Computed values

Calculations on Ni(111) with adsorbed CH<sub>3</sub>N(C)CH<sub>2</sub>CH(CH<sub>2</sub>)O with rev-vdW-DF2 yield a shortest bond from adsorbate C to surface Ni of 1.84 Å, a shortest bond from adsorbate O to surface Ni of 1.92 Å, a longest C-N bond length within the adsorbate of 1.47 Å, a longest C-C bond length within the adsorbate of 1.53 Å and a C-O bond length within the adsorbate of 1.45 Å.
Calculations on a Cl atom (bonded to C of the surface) of reacted Cl2 (split into CH3Cl (with CH3 from the slab, with no bond to the surface) and Cl (on Si)) on α-cristobalite SiO<sub>2</sub>(101) with a surface Si–CH<sub>3</sub> density of 4.9 nm⁻² (coverage 0.61 per nm²) with r²SCAN+rVV10 (remark: other products may be lower) yield a bond length Cl-C (to the surface) of 1.79 Å and a height above the adsorbate-free surface's top heavy atom of 2.0 Å.
Calculations on Ni on W's site in 2H-WSe2 in P63/mmc with DD-RSH-CAM (remark: less sure for a partly filled d or f shell; a charge may not be stable; this method missed its lab check) yield a transition level above valence band (+1/0) of 0.01 eV and a transition level below conduction band (+1/0) of 1.50 eV.
With DD-PBE0 + transition-state theory with r²SCAN prefactors, we obtain for interstitial hydrogen in amorphous gallium zinc oxide (Ga:Zn = 2:1) (168-atom sample no. 3) (remark: a learned potential made the glass; the activation energy is too high, to judge by measurements) a log10 of the defect's diffusivity in cm²/s (charge +1, at 100 °C) of -19.6, a log10 of the defect's diffusivity in cm²/s (charge +1, at 200 °C) of -15.8, a log10 of the defect's diffusivity in cm²/s (charge +1, at 300 °C) of -13.4 and a log10 of the defect's diffusivity in cm²/s (charge +1, at 400 °C) of -11.7.
Calculations on zinc blende Al<sub>0.67</sub>Sc<sub>0.33</sub>N doped with 4.17% La on the cation sites (stress-free, one quasi-random Al30Sc16La2N48 cell) with r²SCAN+rVV10 (remark: not checked against measurements) yield an energy relative to the wurtzite phase of 121.8 meV per formula unit.
Calculations on an O atom (bonded to 1 In, 1 Ga and 1 Zn; 3.21 Å from the defect) at interstitial H (charge +1; as a hydroxyl; nearest metals In at 2.6 Å, In at 2.6 Å, Ga at 2.8 Å, Zn at 3.4 Å and In at 3.5 Å) in low-density a-InGaZnO<sub>4</sub> model with ρ = 4.75 g·cm⁻³ with HSE06 on r²SCAN geometries (remark: such values missed their lab check; a learned potential made the glass) yield a quadrupole coupling C_Q of ¹⁷O of 5.13 MHz.
With PBEsol ΔSCF on r²SCAN geometries, we obtain for the O–H complex (O<sub>S</sub>–H<sub>i</sub>) in 2H-MoS<sub>2</sub> (2H polytype, at the measured lattice, charge +1, atom: O with 1 H at 0.98 Å, 3 Mo at 2.17 Å and 1 S at 2.76 Å, part of the defect) (remark: such values missed their lab check) a core-level O 1s binding-energy shift (relative to O on S's site at charge 0) of 2.70 eV.
With ωB97M-V/SMD//B3LYP-D4, we obtain for the aqueous cleavage of the Si-N bond of Si(OPO(OH)2)(OH)2-NHSiH3 (a cluster model of nitride in phosphoric acid) by HF with H3O⁺ (3 further explicit waters, etchant at 1 mol/L, its parts already together, associative path) (remark: this method missed its lab check) an electronic energy of the reactant complex relative to the separated reactants of -73.3 kJ/mol, an electronic energy of the first transition state relative to the separated reactants (Si-F forms and H transfer) of -71.3 kJ/mol, an electronic energy of the intermediate relative to the separated reactants (adduct) of -130.5 kJ/mol, an electronic energy of the second transition state relative to the separated reactants (Si-N breaks) of -106.9 kJ/mol and an electronic energy of the product complex relative to the separated reactants of -152.1 kJ/mol.
With r²SCAN + T-matrix and Boltzmann transport, we obtain for a substitutional N dopant (N<sub>Si</sub>) in Si (neutral, 1 unpaired electron, N relaxed off the site) (remark: this method missed its lab check; leaves out scattering by the defect's spin or reorientation) a lattice thermal conductivity at 300 K (1e17 defects/cm³) of 165 W/(m K), a lattice thermal conductivity at 300 K (1e18 defects/cm³) of 162 W/(m K), a lattice thermal conductivity at 300 K (1e19 defects/cm³) of 145 W/(m K), a lattice thermal conductivity at 300 K (1e20 defects/cm³) of 88.7 W/(m K) and a lattice thermal conductivity at 300 K (1e21 defects/cm³) of 35.4 W/(m K).
With optB86b-vdW, we obtain for a bilayer of α-In2Se3-type In2S3 (fourfold side up) on α-In2Se3-type In2S3 (fourfold side down) midway between AbBcA BaCcB and AbBcA CbAaC stacking (sites lettered from the bottom, anions in capitals) (remark: not checked against measurements; a layer's own planes slip at some shifts, so it may keep its form only by symmetry; sensitive to the choice of valence shells) an energy relative to AbBcA BaCcB stacking of 22.44 meV per unit cell and an interlayer spacing between the facing atomic planes of 3.042 Å.
With DD-PBE0, we obtain for a-In-Ga-Zn-O (In:Ga:Zn = 2:1:1) containing an O_i defect (at a site where it rests at charge 0 as a peroxide ion, with O bonded to Zn at 2.09 Å, Zn at 2.13 Å, In at 2.36 Å, and O bonded to Ga at 1.95 Å, Zn at 2.08 Å, In at 2.36 Å) (remark: a learned potential made the glass; not checked against measurements, and a related check on crystals missed; a single hole may be bound too weakly; one site in one model; includes a lasting rearrangement of the glass) an effective correlation energy U of -1.11 eV.
With LAK on r²SCAN geometries, we obtain for an O atom (bonded to 2 Ga and 1 Zn; 2.76 Å from the defect) at an O vacancy (charge 0; the missing O was bonded to 2 Ga and 1 Zn; nearest metals Ga at 1.4 Å, Ga at 1.6 Å, Zn at 1.7 Å, Zn at 3.3 Å and Zn at 3.4 Å) in amorphous gallium zinc oxide with an atomic Ga:Zn ratio of 1:5 (remark: such values missed their lab check; a learned potential made the glass) a quadrupole coupling C_Q of ¹⁷O of 4.71 MHz.
Calculations on the gas-phase ligand exchange TaF5 + Si2H6 → TaHF4 + SiH3SiH2F with transition-state theory with Eckart tunneling on ωB97M-V//ωB97X-D3(BJ) (remark: not checked against measurements) yield a log10 of the reaction probability per collision (100 °C, high-pressure limit) of -14.1, a log10 of the reaction probability per collision (200 °C, high-pressure limit) of -12.1, a log10 of the reaction probability per collision (300 °C, high-pressure limit) of -10.8 and a log10 of the reaction probability per collision (400 °C, high-pressure limit) of -9.9.
Calculations on the reaction Ti(HN(CH3)2)(N(CH3)2)2(NH2)(Cp)* → Ti(N(CH3)2)2(NH2)(Cp)* + HN(CH3)2* on N/Ti-terminated TiN(100) with RPBE//rev-vdW-DF2 (remark: this method puts whole depositions too far uphill) yield a reaction energy (each species adsorbed separately) of -1.41 eV.
Calculations on an N atom (in C9H17N2Zr; bonded to 2 C and Zr) of reacted ZrCp(NMe2)3 (split into C9H17N2Zr (on Mo and O) and C2H6N (on Mo)) on Mo(110), with half a layer of O in threefold hollows (2×1) (coverage 0.89 per nm²) with r²SCAN ΔSCF on r²SCAN+rVV10 geometries (remark: not checked against measurements; other products may be lower) yield a core-level N 1s binding-energy shift (relative to N bonded to 2 C and Zr in gaseous ZrCp(NMe2)3, after adding the adsorbate-free surface's work function) of 0.14 eV, an initial-state part of the N 1s shift (relative to N bonded to 2 C and Zr in gaseous ZrCp(NMe2)3, after adding the adsorbate-free surface's work function) of 1.88 eV and a final-state (screening) part of the N 1s shift (relative to N bonded to 2 C and Zr in gaseous ZrCp(NMe2)3, after adding the adsorbate-free surface's work function) of -1.74 eV.
Calculations on an O atom (in CHO2, which has no bond to the surface; bonded to C; accepting 2 H bonds from N; one of 2 alike) of reacted HCOOH (split into CHO2 (with no bond to the surface) and H (on N)) on AlN(0001), with NH2 on three in four of the top Al atoms and NH3 on the rest (coverage 1.00 per nm²) with PBEsol ΔSCF on r²SCAN+rVV10 geometries (remark: not checked against measurements; the slab has an unscreened polarization field; other products may be lower) yield a core-level O 1s binding-energy shift (relative to O bonded to C in gaseous HCOOH) of -4.06 eV.
Calculations on gaseous CuCl(OH) (name: chloro(hydroxo)copper) with ωB97M-V//ωB97X-D3(BJ) (remark: not checked against measurements; the double hybrid and the other functionals disagree) yield a vertical electron affinity of 3.24 eV, an adiabatic electron affinity of 3.33 eV and an anion vertical detachment energy of 3.53 eV.
With r²SCAN, we obtain for the Sc–H complex (Sc<sub>Hf</sub>–H<sub>i</sub>) in m-HfO<sub>2</sub> (charge 0, C1 symmetry, local vibrational mode: the 3rd highest of 3, a bend or wag of H across its bond to O) (remark: may lie within the host's longitudinal optical band) a harmonic wavenumber of 858 cm-1 and a harmonic wavenumber (¹⁸O in place of ¹⁶O at an O 0.98 Å from the defect's H) of 855 cm-1.
Calculations on grain boundary diffusion of H along the Σ5 (310)[001] symmetric tilt grain boundary in fcc Rh with PBEsol (remark: the same calculation in r2SCAN missed its lab check) yield an activation energy including any defect formation (along [001]) of 0.18 eV, an activation energy including any defect formation (along [1-30]) of 0.11 eV, an activation energy in the easiest direction minus the bulk's of -0.38 eV and an activation energy in the easiest direction minus the bulk's, plus the segregation energy of -0.73 eV.
With transition-state theory on ωB97M-V//PBE0-D3(BJ) with Lindemann falloff, we obtain for the gas-phase reaction Si(CH3)3(OCH(CH2N(CH3)2)(CH3)) → CH3N(CH3)CH2CHCH2 + Si(CH3)3(OH) (remark: this method missed its lab check on main-group rates) a log10 of the rate constant in s⁻¹ (300 °C, in 100 Pa of N2) of -10.3.
With PBE0-D3(BJ), we obtain for the gas-phase reaction Ge(OtBu)4 + HF → GeF(OtBu)3 + tBuOH (remark: not checked against measurements; the barrier from the reactants' complex may be much higher) an activation enthalpy at 298 K (one step, from separated reactants) of 37.9 kJ/mol and an activation entropy at 298 K and 1 bar (one step, from separated reactants) of -146 J/(mol K).
With HSE06, we obtain for wurtzite Al<sub>0.83</sub>Sc<sub>0.17</sub>N doped with 12.5% Y on the cation sites (stress-free, one quasi-random Al34Sc8Y6N48 cell, single domain) (remark: not checked against measurements) a piezoelectric constant e33 of 2.29 C/m², a piezoelectric constant e31 of -0.73 C/m², a piezoelectric constant e15 of -0.30 C/m² and a piezoelectric constant e31,f of a clamped film of -2.01 C/m².
Calculations on an ordered monolayer of the sulfonic acid C18H38O3S (R-SO3H → RSO3* + ½ H2, R = octadecyl) on unmodified copper (100) (4.51 molecules per nm², 2 per cell) with rev-vdW-DF2 (remark: not checked against measurements) yield a reaction energy per molecule (from the uncoated surface and the gas, negative if favourable) of -2.83 eV, a reaction energy per area (from the uncoated surface and the gas, negative if favourable) of -12.8 eV/nm² and a work function of the uncoated surface of 4.81 eV.
With detailed balance with unit sticking on r²SCAN+rVV10//rev-vdW-DF2, we obtain for Pt(111) with adsorbed NHNH (remark: the same calculation in rev-vdW-DF2 missed its lab check on binding energies) a log10 of the desorption rate constant in s⁻¹ (200 °C) of -2.7, a log10 of the desorption rate constant in s⁻¹ (300 °C) of 0.7 and a log10 of the desorption rate constant in s⁻¹ (400 °C) of 3.2.